Within LAK on r²SCAN geometries, a Ga atom (bonded to 4 O at 1.80 to 1.92 Å) (the higher in coupling of 2 such) in amorphous InGaZnO4 (cooled at 270 K/ps) (defect-free, quenched sample 2) (remark: such values missed their lab check; a learned potential made the glass) is found to have a ⁷¹Ga quadrupole coupling constant (C_Q) of 16.7 MHz.